Calculated properties

ordered MoS0.5SeTe0.5 (P3m1, no. 156), P3m1 order with 27% unlike pairs | SCAN (remark: doubtful: it includes the strain energy of another functional's geometry) | ΔE relative to the P3m1 ordered structure (31% unlike pairs) -2.124 meV atom⁻¹
CGe2Si4Sn (P3m1, no. 156), P3m1 order with 27% unlike pairs | PET-MAD-S 1.6 (machine-learned potential) | ΔE relative to the P3m1 ordered structure (31% unlike pairs) -105.6 meV atom⁻¹